Simulation summary

## VCr3Mg2S8 in R-3m, No. 166
DFT-r2SCAN results
volume per atom: 19.0 Å³ per atom

## GaSc2Fe4MnY8O24 in Cc, No. 9
DFT-r2SCAN results
volume per atom: 11.4 Å³ per atom

## Rh2GeS5 in P-1, No. 2
r2SCAN+rVV10 results
volume per atom: 18.5 Å³ per atom

## NbIn2O5 in P1, No. 1
DFT-r2SCAN results
volume per atom: 13.8 Å³ per atom